Calculated properties

Task: estimate the r²SCAN result for c-boron nitride (ε_[001] = +1.2%, uniaxial).
Answer: E_strain 1.881 meV/atom and longitudinal stress in uniaxial tension (+) or compression (−) 9.091 GPa

Task: estimate the PET-OMAD-S (machine-learned potential) result for TiTaNb2C2 in P3m1 (remark: without LO-TO splitting).
Answer: highest optical phonon frequency at Γ 647 cm-1

Q: What does PBEsol give for NaCs4NBr2 in R-3m?
A: The formation enthalpy is -0.59 eV/atom.

Q: What does r²SCAN give for rhombohedral RhAl₃S₆ in R3̄ (ε_[0001] = +0.8%, uniaxial)?
A: The static ε_r is 15.6.